Simulation summary

crystal & space group & theory & volume [Å³/atom] \\
\hline
NbMo & Cmmm & GGA-PBE & 16.7 \\